Calculated properties

crystal  case  method  remark  reaction energy (from the separated reactants to the product) [eV]
pristine Pt(111) surface  reaction SiH2Cl2 → SiH2Cl* + Cl* (dissociative adsorption), 1.07 nm² simulation cell  RPBE//r²SCAN+rVV10  not checked against measurements; its electronic state is in doubt  0.18